- gaseous CFClI⁺, singlet, cation of: chlorofluoroiodomethyl radical: ωB97X-D3(BJ) distance between C and F 1.272 Å, distance between C and Cl 1.633 Å, distance between C and I 1.995 Å, Cl–C–F valence angle 116 degrees, Cl–C–I valence angle 125 degrees, F–C–I valence angle 119 degrees
- baddeleyite-type HfO₂, point defect Na_Hf, charge state -3, free-carrier scattering neglected, defect concentration 1 × 10²⁰ cm⁻³, directionally averaged: HSE06 (partly with r²SCAN force constants) + T-matrix and Boltzmann transport (remark: the same calculation in r2SCAN missed its lab check on dopants that give free carriers; the defect's scattering is probably a little low; the host's anharmonic force constants fit less well than usual) phonon heat conductivity at a temperature of 200 K 15.0 W/(m·K), phonon heat conductivity at a temperature of 400 K 8.08 W/(m·K), phonon heat conductivity at a temperature of 600 K 5.72 W/(m·K)
- gas-phase dissociative ionization e⁻ + SiF2(NHtBu) → SiF(NHtBu)⁺ + F + 2 e⁻: B2GP-PLYP-D3(BJ)//ωB97X-D3(BJ) (remark: not checked against measurements) 0 K thermochemical limit for the reaction 13.13 eV
- the gas-phase dissociative ionization e⁻ + GeCl2(SMe2) → GeCl2 + Me2S⁺ + 2 e⁻: r²SCAN-D4//ωB97X-D3(BJ) (remark: not checked against measurements) 0 K thermochemical limit for the reaction 9.27 eV
- LiF(100), ligand transfer F* + AlCl(CH3)2 → CH3* + AlFCl(CH3), which hands CH3 to a top Li atom (originally bonded to 5 F), 1.18 nm² cell: transition-state theory on RPBE//r²SCAN+rVV10 (remark: r2SCAN+rVV10 missed its lab check on barriers; a higher saddle may lie on the way; a lower path may exist; the products lie above the transition state) log10 of the rate per empty site in s⁻¹ for gas-phase reactant at 1 Torr crossing the barrier at 250 °C -19.4, log10 of the rate per empty site in s⁻¹ for gas-phase reactant at 1 Torr crossing the barrier at 350 °C -16.5, log10 of the rate coefficient in s⁻¹ for crossing the activation barrier from the adsorbed state, 150 °C -15.7, log10 of the rate coefficient in s⁻¹ for crossing the activation barrier from the adsorbed state, 250 °C -10.5, log10 of the rate coefficient in s⁻¹ for crossing the activation barrier from the adsorbed state, 350 °C -7.0
- amorphous SiO2 with 4.1 OH per nm², O atom (in C4H11O3Si; bonded to C and Si; accepting an H bond from O) of the adsorbed product of the step O-Si(OEt)3* + H2O → O-Si(OH)(OEt)2* + EtOH (earlier: Si(OEt)4 binds at O-H and loses OEt as EtOH), coverage 0.69 per nm²: PBEsol ΔSCF on r²SCAN+rVV10 geometries (remark: not checked against measurements; one small patch, and a learned potential made the glass; the surface is metastable, as it has a lower form; the product may have lower forms) O 1s binding energy shift vs. O bound to C and Si in gaseous Si(OEt)4 0.50 eV
- wurtzite GaN with Y on 8.33% of the cation sites, (0001) film at +3% biaxial strain, one quasi-random Ga44Y4N48 cell: r²SCAN (remark: not checked against measurements) longitudinal bulk acoustic wave velocity along the c axis, open circuit 7.31 km/s
- exchange reaction TaBr₅(g) + SiCl₄(g) → TaBr₄Cl(g) + SiBrCl₃(g): ωB97M-V//ωB97X-D3(BJ) Eckart tunnelling correction κ for the highest-energy TS at 100 °C 1, Eckart tunnelling correction κ for the highest-energy TS at 200 °C 1, Eckart tunnelling correction κ for the highest-energy TS at 300 °C 1, Eckart tunnelling correction κ for the highest-energy TS at 400 °C 1
- an extra Li atom in amorphous ZrSiO4, charge +1, mean over cells: DD-PBE0 on r²SCAN geometries (remark: not checked against measurements; a learned potential made the glass) migration barrier over 10 Å from the lowest-energy site 1.03 eV
- SiH₃CH₃* → CH₃* + SiH₃* on the Si-terminated TiSi(210) surface (b < c < a): r²SCAN+rVV10//rev-vdW-DF2 (remark: the same calculation in rev-vdW-DF2 missed its lab check) forward activation barrier from the adsorbed reactant 1.21 eV, apparent activation barrier, referenced to the gas-phase reactant -0.02 eV
- InGaZnO₄ in a low-density amorphous state at 4.75 g/cm³, Ga atom (bonded to 4 O; 2.38 Å from the defect) at interstitial H (charge -1; as a hydroxyl; nearest metals Ga at 2.4 Å, In at 2.5 Å, Zn at 2.7 Å, In at 2.9 Å and In at 3.0 Å): r²SCAN (remark: not checked against measurements; a learned potential made the glass; metals trap two of the electrons, and in HSE06 such forms are almost never as stable as charge +1; without the cell's charged background, about 0.2 eV higher per unit of positive charge; with the core hole its sign may differ) initial-state Ga 1s core-level shift (CLS) from the mean Ga binding energy in the defect-free film 0.05 eV, defect-induced initial-state shift in the Ga 1s binding energy of the same atom 0.34 eV
- a rearranged form of amorphous Si3N4 with NH2 and NH, after replacing 2.6 NH2 per nm² by Br, 1.16 nm² cell: r²SCAN+rVV10 (remark: one patch of a glass that a learned potential made) valence band maximum of the slab's upper half relative to vacuum -5.99 eV, vacuum-referenced CBM projected on the upper half of the slab -1.63 eV
- planar-constrained hexagonal h-AlN with 33.3% of the cations replaced by Y, stress-free, Al₃₂Y₁₆N₄₈ SQS supercell, one configuration: LDA (remark: not checked against measurements) energy difference from the wurtzite phase, E − E_wurtzite 168.4 meV per formula unit
- Σ3 (77-8)/(-1-14) [1-10] asymmetric tilt GB in bcc Ta: RPBE (remark: the same calculation in r2SCAN missed its lab check) grain-boundary energy, γGB 0.505 J/m^2
- e + SiH₂(C2H3) → SiH₂⁻ + C₂H₃ (dissociative attachment, gas phase): r²SCAN-D4//ωB97X-D3(BJ) (remark: not checked against measurements) 0 K thermochemical limit for the reaction 1.99 eV
- Ag diffusion in bulk fcc Au: r²SCAN (remark: this method missed its lab check) activation energy for migration of the Ag–vacancy pair on Au sites 0.56 eV
- rhombohedral AlF₃, point defect Cu_Al: G0W0 from r²SCAN + r²SCAN relaxation energies (remark: less sure for a partly filled d or f shell; an unsure finite-size correction; the host's gap may be too narrow; a doubtful quasiparticle; not converged with the cell's size; not checked against measurements) (−/2−) CTL above the VBM 12.12 eV
- layered hexagonal (held flat) ZnO with Mg on 16.7% of the cation sites, clamped to the wurtzite phase's (0001) plane at +1% biaxial strain, one quasi-random Zn40Mg8O48 cell: r²SCAN+rVV10 (remark: not checked against measurements) energy referenced to the wurtzite film 172.3 meV per formula unit
- cassiterite (SnO₂), point defect V_Sn, charge -2, spin 1, about Ci symmetry, nucleus: Sn with 6 O at 1.96 to 2.10 Å, 3.83 Å from the atom with the most spin, mean of 2 alike: DD-PBE0 on HSE06 geometries (remark: this charge is never the stable one) integrated spin magnetization in the atom's Voronoi volume 0.000 electrons
- vacancy-compensated Mg-doped Pca2₁ HfO₂, Mg on 3.12% of cation sites and vacancies on 1.56% of O sites, uniform cation-plane-crossing switching path through Pbcm (oxygen crosses), (001) film, ε_biax = -3%, one quasirandom Hf₃₁MgO₆₃ cell: r²SCAN+rVV10 volume per cation at the transition state 31.82 Å^3, theoretical band-gap energy (at the transition state) 4.40 eV
- Mo(110): BH₂OC(CH₃)(CHC(CH₃)(O))* -> BHOC(CH₃)(CHC(CH₃)(O))* + H*: RPBE//rev-vdW-DF2 forward activation barrier from the adsorbed reactant 0.17 eV, apparent activation barrier, referenced to the gas-phase reactant -1.19 eV
- bare W(110) versus amorphous SiO2 with 4.1 OH per nm², initial uptake of Hf(NO3)4 after the inhibitor aniline (100 Pa; a layer with a one-molecule gap in each cell wherever it stays), precursor at 10 Pa: transition-state theory on optB88-vdW//r²SCAN+rVV10 (no better than guessing on published processes) (remark: r2SCAN+rVV10 missed its lab check on sticking probabilities; first steps on ideal surfaces, not a film's selectivity; one patch of a glass that a learned potential made; the limits are for a further step that takes 1 s or no time; the slab has a lower form; this approach missed its lab check on selectivity; uptake on W(110) may be too high) lower bound on log10 of the ratio of uptake rates, W(110) to SiO₂, at 150 °C 0.0, upper bound of log_10(r_W(110)/r_SiO₂), r = uptake rate, at 150 °C 1.5
- Ti(0001) + 5.1 Cl nm⁻² (terrace), etch step *TiCl3 + *Cl → TiCl4(g) (the Ti is an adatom, and takes Cl from the terrace), in-plane supercell area: 1.19 nm2: r²SCAN+rVV10 (remark: r2SCAN+rVV10's magnetism here may be an artefact) Ti-Cl separation at the saddle point (bond formed in the reaction) 2.90 Å, Ti–Cl separation at the saddle point (shortest of 3 bonds broken in the reaction) 2.38 Å, Ti–Cl separation at the saddle point (longest of 3 bonds broken in the reaction) 3.35 Å, lower bound for the TS imaginary mode (magnitude) 85 cm-1
- rutile-phase TiO₂ containing 2 Sc in place of Ti and 1 vacant O site per 8 formula units, (110) film commensurately strained to a MoO₂ substrate, minimum-energy configuration among those examined, Cm symmetry, ideal rutile axes ordered a ≤ b: LDA (remark: the same calculation in r2SCAN+rVV10 missed its lab check; for one orientation of the dopants; r2SCAN+rVV10 missed a lab check of how strain shifts anatase's soft mode; undoped rutile TiO2 comes out much too soft) polar soft-mode frequency ωSM along a 171 cm-1, soft-mode frequency along the b axis 171 cm-1, frequency of the c-polarised soft phonon 353 cm-1, relative weight of the soft mode in the phonon part of the permittivity (E ∥ a) 0.39, fractional soft-mode contribution to ε_ion along b 0.41, Δε_soft/ε_ion along c 0.53